N3NbTa2 (#38) / DFT-r2SCAN / computed band gap Eg 0.00 eV
FeCoSn4 (I422) / DFT-PBEsol / computed band gap Eg 0.00 eV
Ir6Zn3ZrAl2 (Immm), +0.75% biaxial strain in the (100) plane / DFT-PBEsol / computed band gap Eg 0.00 eV
CdPb3Te4 (#47) / MN12-SX / computed band gap Eg 0.40 eV
N3Ti2Zr (#139), cell parameters taken from Ti2NbN3 / DFT-r2SCAN / computed band gap Eg 0.00 eV
Ca2O4Pd (#65) / DFT-r2SCAN / computed band gap Eg 1.40 eV
ordered MgS0.4Te0.6 (#119) / vdW-DF-C09 / computed band gap Eg 2.38 eV
CdGeO3 (R-3c) / BEEF-vdW / computed band gap Eg 0.79 eV
CHfSiV (#31) / HSE12s / computed band gap Eg 0.00 eV
magnesium metavanadate (MgV2O6) (#12) / DFT-HSE06 / computed band gap Eg 4.06 eV
BeCdSSe (#26) / RS-DDH / computed band gap Eg 3.17 eV
BaCaSe4Sr2 (#65), (010) biaxial strain, ε∥ = +1.5%, ε⊥ = 0 / DFT-HSE06 / computed band gap Eg 2.95 eV